Compound; Symmetry; Functional; Mean electron mass [m_e]
C4H3CuI2N2; P212121; r²SCAN+rVV10; 4.70
VFe4AlSi2; R-3m; r²SCAN; 3.70
Rb3Sm2HoTe6; C2/m; r²SCAN+rVV10; 0.49
Ba2Ti3Ru4O18; P21/c; r²SCAN; 1.80
ordered GeSe0.75S0.25; P-1; r²SCAN+rVV10; 0.28
C14H11NO2; P-1; r²SCAN+rVV10; 1.60
Cu2HfSeS2; C2/m; r²SCAN; 0.84
NaMgBeF5; C2/c; r²SCAN; 0.60
Tl2OsBr2Cl4; C2/m; r²SCAN+rVV10; 4.50
RbCo2CrCl8; R-3; r²SCAN+U+rVV10; 26.00
C16H12O; P-1; r²SCAN+rVV10; 1.90
Ag2SeO3; P21/c; r²SCAN; 0.95
Tl3La2NdTe6; C2/m; r²SCAN+rVV10; 0.71
AuRhSe2; R-3m; r²SCAN; 0.30
PbAc2Br2; R-3m; r²SCAN+rVV10; 0.38
C36H38; P-1; r²SCAN+rVV10; 7.90
Tl2SeI2Br4; I4/m; r²SCAN+rVV10; 0.50
SrIn2SnO6; R-3; r²SCAN; 0.35
MgVBO4; Cmcm; r²SCAN+U; 8.20
NaLiCoBr4; I-4; r²SCAN+U+rVV10; 18.00
Ca2ScOsO6; P21/c; r²SCAN; 0.99
Cs2RbSn2F7; C2/m; r²SCAN; 0.81
Ba3SiSe5; Pnma; r²SCAN+rVV10; 0.89
KCo2ScF8; C2/m; r²SCAN+U; 43.00